{"formula": "Zr6C", "sg": "No. 162", "xc": "PBEsol", "volume per atom [A^3/atom]": 20}
{"formula": "Sn2Se3", "sg": "No. 166", "xc": "optB86b-vdW", "remark": "doubtful: it includes the strain energy of another functional's geometry", "formation enthalpy [eV atom⁻¹]": -0.4}
{"formula": "YAuZn2Ge", "sg": "I4mm", "xc": "r2SCAN", "bulk elastic modulus [GPa]": 99}
{"formula": "SrCuSi", "sg": "No. 194", "xc": "r2SCAN+SOC", "formation enthalpy [eV atom⁻¹]": -0.4}